DFT results

Compound, System, Method, Remark, (-/+) CTL below the CBM [eV]
single F-for-O substitution in a low-density model of amorphous InGaZnO4 at 4.75 g/cm³, "3-fold O site, pre-defect distances 1.86/1.89 Å to Ga and 2.23 Å to In", DD-PBE0, a learned potential made the glass; not checked against measurements; one site in one model, 0.18